Computed values

| compound | space group | system | method | remark | result |
|---|---|---|---|---|---|
| tetragonal CdZn4Se4Te | I-4m2 | - | GGA-PBEsol | - | volume 24.6 Å³ per atom |
| Sc2SbTe | R-3m | - | HSE | - | density of states within about 0.4 eV of the Fermi level 0.417 states/eV per atom |
| tetragonal Sr2Pd3InSn4 | P-4m2 | V_Sn^0 (site 1 of 3), supercell size: 30 atoms, reference: pure elements | PET-OMAD-S (machine-learned potential) | - | defect formation energy 1.90 eV |
| rhombohedral Pt2NiAg(11-20) surface | R-3m | 5.5 Å thick film | r²SCAN | - | net moment 0.45 μB per atom |
| orthorhombic Au3In4Sb2 | Immm | - | r²SCAN+SOC | doubtful | density of states within about 0.2 eV of the Fermi level 0.271 states/eV per atom |
| monoclinic Bi4Se4I3Cl | Pm | - | GGA-PBEsol | - | energy of formation -0.55 eV per atom |
| FePtCu | Imm2 | (010) surface, 9.1 Å film | GGA-PBEsol | - | surface energy 2.37 J/m² |
| trigonal LaSc2NO2(11-20) surface | P-3m1 | 8.0 Å thick film | HSE | - | density of states within about 0.2 eV of the Fermi level 0.233 states/eV per atom |
| orthorhombic CaGa2Al | Pnma | Ga_i^0, supercell size: 32 atoms, reference: pure elements | HSE | doubtful: it includes the strain energy of another functional's geometry | defect formation energy 0.94 eV |
| tetragonal Y2AuZn7 | P-4m2 | V_Y^0, simulation box of 30 atoms | r²SCAN | - | density of states within about 0.4 eV of the Fermi level 0.495 states/eV per atom |
| monoclinic K2NaInP2 | C2/c | V_K^0, simulation box of 24 atoms | r²SCAN | - | net spin moment of the cell 0.947 μB; largest spin moment on one atom 0.097 μB |
| cubic ScTiMn4 | F-43m | V_Sc^0, supercell size: 24 atoms, reference: pure elements | AM05 | doubtful: it includes the strain energy of another functional's geometry | defect formation energy 5.07 eV |
| Sb2SSeI2 | Pm | Br substituting for S, 1 in 4 | rVV10 | - | lattice constant a 6.250 Å; lattice constant b 4.234 Å; lattice constant c 7.816 Å; mean distance from the doped site to its 3 nearest neighbours 3.044 Å; change in volume per atom 0.934 % |
| β-selenium dioxide | Pmc21 | Cu_Se (site 1 of 2), 1 of 16 replaced | PET-OMat-S+D3(BJ) (machine-learned potential) | doubtful: the cell's symmetry or starting geometry may have kept it from a lower structure | substitution energy 3.33 eV |
| tetragonal magnesium hexafluorostannate | P4/mmm | - | GAM | - | volume 16.8 Å³ per atom |
| hexagonal ScZr8(10-10) surface | P6/mmm | 7.4 Å thick film | r²SCAN+SOC | doubtful: it includes the strain energy of another functional's geometry | surface energy 2.01 J/m² |
| Ga2SeS | - | I_Se in a sheet, 1 of 8 replaced | GGA-PBEsol | doubtful | ionization potential 4.38 eV |
| dhcp iron monohydride(11-20) surface | - | 5.2 Å thick film | r²SCAN | - | distance between the film's outermost nuclei 4.018 Å; shortest distance between two atoms 1.757 Å |
| rhombohedral Ga2Al2N3P | R3m | Ge_Al (3-fold site), 1 of 8 replaced | r²SCAN | - | substitution energy 3.85 eV |
| orthorhombic Ag2RhAu | Cmmm | - | r²SCAN | - | lattice constant a 3.939 Å; lattice constant b 3.941 Å; lattice constant c 8.482 Å; density 13.01 g/cm³; mean distance to the nearest neighbour 2.786 Å; mean distance from Rh to its 12 nearest neighbours 2.824 Å |
| hexagonal Zr3InN2 | P63/mmc | S_N, 1 of 12 replaced | GGA-PBEsol | - | density of states within about 0.4 eV of the Fermi level 0.439 states/eV per atom |
| CaZnTeO5 | C2/c | Cd substituting for Zn, 1 in 4 | r²SCAN | - | substitution energy 1.49 eV |
| Nb3AlC | Cmcm | - | r²SCAN | - | lattice constant a 3.245 Å; lattice constant b 10.88 Å; lattice constant c 8.523 Å |
| Sr2Ni2As2N | C2/m | - | GGA-PBEsol | - | bulk modulus 68 GPa |
| orthorhombic Sr2HfS4(100) surface | Pbam | 7.3 Å thick film | HSE | - | surface energy 0.85 J/m² |
| tetragonal Pd3CuIn2(110) surface | P4/mmm | 6.9 Å thick film | GGA-PBEsol | - | surface energy 1.04 J/m² |
| monoclinic Sc5S7 | C2/m | V_S^0 (site 2 of 4), 36-site supercell, μ_Sc at the Sc-rich limit | r²SCAN+D3(BJ) | - | defect formation energy 0.67 eV |
| orthorhombic Ga4N3As | Pmn21 | V_Ga^0 (site 1 of 4), simulation box of 32 atoms | r²SCAN | - | density of states within about 0.4 eV of the Fermi level 0.230 states/eV per atom |
| tetragonal Co5Ga4Ge | P4/mmm | - | r²SCAN | doubtful; without LO-TO splitting | top optical phonon 257 cm⁻¹ |
| CdAl4P4Se | R3m | neutral Al vacancy (site 4 of 4), 40-atom cell, from the pure elements | HSE | doubtful: it includes the strain energy of another functional's geometry | defect formation energy 5.72 eV |
| triclinic HfSn3S4Se4 | P1 | Te_S (site 1 of 3), 1 of 12 replaced | r²SCAN+rVV10 | - | computed widest gap near the Fermi level 0.507 eV; computed gap between filled and empty levels 0.507 eV |
| Cr2Pt6B | Fm-3m | - | MACE-MPA-0 (machine-learned potential) | - | longitudinal speed of sound in a polycrystal 4.224 km/s; transverse speed of sound in a polycrystal 1.812 km/s; elastic Debye temperature 248.7 K |